Simulation summary

According to HSE, a Si vacancy in quartz (SiO<sub>2</sub>) in P3<sub>2</sub>21 (charge -3, spin 1/2, about C1 symmetry, nucleus: O with 2 Si at 1.58 to 1.82 Å, part of the defect, 2.97 Å from the atom with the most spin) (remark: HSE06, which gave the structure, may spread the hole too far) has a ¹⁷O principal hyperfine coupling constant (smallest in magnitude) of 0.18 MHz, an intermediate-magnitude principal value of the ¹⁷O hyperfine tensor of 0.86 MHz, a largest-magnitude principal value of the ¹⁷O hyperfine tensor of 0.88 MHz and a core-polarization contribution to the ¹⁷O isotropic hyperfine coupling constant of -0.07 MHz.